Computed values

| crystal | symmetry | theory | remark | formation energy [eV/atom] |
|---|---|---|---|---|
| Mg4CuIn | C2/c | HSE06 | doubtful: it includes the strain energy of another functional's geometry | -0.1 |
| HfTiCrN3 | P3m1, No. 156 | r2SCAN | not the ground state; doubtful: it includes the strain energy of another functional's geometry | -1.5 |
| ZnGe2O5 | C2/c, No. 15 | MACE-MPA-0 (machine-learned potential) | - | -1.7 |
| BeK2Rb2As2 | R-3m, No. 166 | PET-OMAD-S (machine-learned potential) | - | -0.4 |
| Ca2IrPdZn | Imm2 | optB88-vdW | doubtful: it includes the strain energy of another functional's geometry | -0.7 |
| ordered CoSi0.25Ge0.75 | Cm, No. 8 | PBEsol | - | -0.4 |
| AlCrTi4C2 | P-6m2, No. 187 | MACE-MPA-0 (machine-learned potential) | - | -0.5 |
| Mg5HfAg4 | P4/mmm | HSE06 | doubtful: it includes the strain energy of another functional's geometry | -0.1 |
| Y3IrO7 | Cmcm | r2SCAN | - | -2.9 |
| Cs3ReO4 | Imm2 | r2SCAN | doubtful: it includes the strain energy of another functional's geometry | -1.8 |
| Hf5Si4 | P63/mcm | rev-vdW-DF2 | doubtful: it includes the strain energy of another functional's geometry | -0.8 |
| Y6GaTe5 | C2/m | HSE06 | doubtful: it includes the strain energy of another functional's geometry | -1.5 |
| InZnSc | P-62m, No. 189 | PBEsol | - | -0.4 |
| Hg4Rb3KCs4Te4 | P222, No. 16 | HSE06 | - | -0.8 |
| NiMnSrAs2 | I-4m2, No. 119 | PBEsol | - | -0.6 |
| Na3Li2SbO5 | Cm | N12 | - | -1.6 |
| CrNa3SiCO7 | P21/m, No. 11 | BEEF-vdW | doubtful: it includes the strain energy of another functional's geometry | -2.1 |
| Mg4Zr3TiO12 | P-1 | PBEsol | - | -3.1 |
| Mn2As | F-43m | PBEsol | doubtful | -0.1 |
| AgTeF6 | Fm-3m | PBEsol | - | -1.8 |
| La4PdRh3 | Cm | PBEsol | - | -0.7 |
| Cs2N3Cl | P4/mbm, No. 127 | HSE06 | - | -0.7 |
| IrRu2Hf3 | P4/mmm, No. 123 | PBEsol | - | -0.8 |
| PbGeSi3 | Imm2, No. 44 | HSE06 | doubtful: it includes the strain energy of another functional's geometry | 0.2 |
| Ge2Sn2SeSTe2 | Pm, No. 6 | r2SCAN | doubtful: it includes the strain energy of another functional's geometry | -0.2 |
| SnZrHf2O8 | P-42m, No. 111 | PBEsol | doubtful: two programs disagree under PBEsol | -3.1 |
| ordered In0.6Ga0.4Te | C2/m, No. 12 | r2SCAN | - | -0.3 |
| LaCoNiAs2 | I-4m2 | r2SCAN | doubtful: it includes the strain energy of another functional's geometry | -0.8 |
| AlCuFe | P4/nmm, No. 129 | SCAN+rVV10 | doubtful: it includes the strain energy of another functional's geometry | -0.3 |
| Y6CuSe3S2 | C2/m | HSE06 | doubtful: it includes the strain energy of another functional's geometry | -1.8 |
| Pb2CN2Br2 | C2/m, No. 12 | AM05 | doubtful: it includes the strain energy of another functional's geometry | -0.4 |
| PbSnCd2As2Sb2 | P1, No. 1 | SG4 | - | 0.1 |